We ran r²SCAN on WTi2Ge6 (C222) (+1.5% biaxial strain in the (001) plane) and found that its volume is 15.8 Å³/atom.
We ran EAM (force field) on TaTi (Cmmm) (-1.2% uniaxial strain along [100]) and found that its lowest optical phonon at the zone centre (negative if imaginary) is 72.63 cm⁻¹.
We ran PBE on Sn2SiGeO8 (Immm) (remark: doubtful) and found that its static dielectric constant is 14.4.
When GaAlN2 (P3m1) is calculated with PBEsol, the volume is 10.9 Å³/atom.
When Heusler InNi2Mg (Fm-3m) is calculated with PET-OMat-S (machine-learned potential), the lowest optical phonon at the zone centre (negative if imaginary) is 127.0 cm⁻¹.
When SnHfO3 (Pm-3m) is calculated with PBEsol, the lowest optical phonon at the zone centre (negative if imaginary) is -171.4 cm⁻¹, the mean electronic relative permittivity is 7.557, the long-wavelength refractive index (mean over directions) is 2.749 and the birefringence (extraordinary less ordinary index) is 0.000.
When Sc4Y3N7 (R-3m) (R-3m order with 14% unlike pairs) is calculated with r²SCAN, the volume is 12.8 Å³/atom.
We ran PBE on HfWO4 (Cmmm) (on the lattice of WTiO4) and found that its mean distance to the nearest neighbour is 1.968 Å and its mean distance from the Hf site to its 6 nearest neighbours is 2.029 Å.
When ordered Ge0.5Sn2.5N4 (Pm) is calculated with PBE, the elastic Debye temperature is 327.9 K.
When Nb4Cr4CN3 (Amm2) (+4.5% shear strain between [100] and [010]) is calculated with SevenNet-0 (machine-learned potential), the energy relative to the unstrained cell is 9.761 meV/atom and the shear stress is 6.309 GPa.
When VZrS2Te2 (P3m1) is calculated with PBE+D3(BJ), the density of states within about 0.2 eV of the Fermi level is 0.614 states/eV per atom, the spin polarisation near the Fermi level is -30.11 % and the largest spin moment on one atom is 0.352 μB.
We ran PBE on Ru2WTi (P4/mmm) and found that its volume is 14.8 Å³/atom.
When Mg2InAl3O8 (Cm) is calculated with PBEsol+D3 (remark: doubtful: it includes the strain energy of another functional's geometry), the formation energy is -2.72 eV/atom.
When FeB-type TiSi (Pnma) (at 7.5 GPa) is calculated with r²SCAN, the density of states within about 0.2 eV of the Fermi level is 0.243 states/eV per atom.
When Au2CoRh (C2/m) is calculated with SevenNet-l3i5 (machine-learned potential), the bulk modulus is 183 GPa.
We ran PBEsol on GeSi6C7 (R3m) and found that its computed band gap is 1.42 eV.
Experimentally, unstrained Si (phase not stated) has a smallest direct gap of 3.4 eV (4.2 K, at Γ point). When hexagonal diamond Si (P63/mmc) (+0.8% uniaxial strain along [0001]) is calculated with GW (G0W0@LDA), the computed smallest direct gap is 1.685 eV.
When MoW3GeSi7 (Pm) (-3% biaxial strain in the (010) plane) is calculated with LAK, the computed band gap is 0.00 eV.
When IrCrLiO4 (P4322) is calculated with PBE+U, the largest spin moment on one atom is 2.680 μB.
When GeSi11 (P3m1) is calculated with MACE-MPA-0 (machine-learned potential), the lowest optical phonon at the zone centre (negative if imaginary) is 62.38 cm⁻¹.
When Ba2RbCsCl6 (P4/mmm) is calculated with PW91 (remark: doubtful: it includes the strain energy of another functional's geometry), the formation energy is -2.28 eV/atom.
When PbCsI3 (Pm-3m) is calculated with LDA+SOC (remark: doubtful: the gap is so narrow that the bands may be crossed or inverted), the computed band gap is 0.05 eV.
When O3-NiO2 is calculated with PET-OMat-S+D3(BJ) (machine-learned potential), the volume is 10.6 Å³/atom.
In the lab, SnO2 (tetragonal, P42/mnm) shows a formation enthalpy of -580.7 kJ/mol (298 K). When SnO2 (I4/mmm) is calculated with LDA (remark: doubtful: it includes the strain energy of another functional's geometry), the formation energy is -1.19 eV/atom.
When Zn3Hg3Be2S8 (P3m1) is calculated with PBE, the density is 5.295 g/cm³, the mean distance to the nearest neighbour is 2.315 Å, the lattice constant a is 3.858 Å, the lattice constant c is 26.09 Å and the mean distance from the Be site to its 4 nearest neighbours is 2.254 Å.
We ran PBE on Cd6TeS3Se2 (Cm) (+1% biaxial strain in the (001) plane, other dimensions held) and found that its electron effective mass is 0.07 m_e.
When HfSi3C4 (Pm) (at 3 GPa) is calculated with PBE, the density of states within about 0.2 eV of the Fermi level is 0.228 states/eV per atom.
We ran r²SCAN on ordered AlP0.5As0.5 (R3m) (-1.2% biaxial strain in the (11-20) plane) and found that its energy relative to the unstrained cell is 3.477 meV/atom and its mean in-plane stress, positive in tension is -2.136 GPa.
We ran SevenNet-l3i5 (machine-learned potential) on InAl4P5 (R3m) and found that its lowest optical phonon at the zone centre (negative if imaginary) is 53.91 cm⁻¹.
When MgSnO2 (P4/nmm) is calculated with MACE-MPA-0 (machine-learned potential) (remark: doubtful: it includes the strain energy of another functional's geometry), the formation energy is -1.95 eV/atom.
When a sheet of Sb2STe2 (+0.75% biaxial strain in its plane) is calculated with PBEsol (remark: doubtful), the ionization potential is 5.79 eV.
When OsSbS (P21/c) is calculated with PBEsol (remark: doubtful), the electron effective mass is 0.80 m_e.